Calculated properties

Compound; Symmetry; Case; Theory; Spacing of the Ir-Ir neighbours stretched most by the load at 0% strain in tension [angstrom]; Spacing of the Ir-Ir neighbours stretched most by the load at 1% strain in tension [angstrom]; Spacing of the Ir-Ir neighbours stretched most by the load at 2.5% strain in tension [angstrom]; Spacing of the Ir-Ir neighbours stretched most by the load at 5% strain in tension [angstrom]; Spacing of the Ir-Ir neighbours stretched most by the load at 7.5% strain in tension [angstrom]
Ir; Fm-3m; under a constant hydrostatic pressure of 8 GPa, in tension along [111], other stresses relaxed, stress and strain counted from the hydrostatic state; r²SCAN; 2.700; 2.716; 2.741; 2.783; 2.826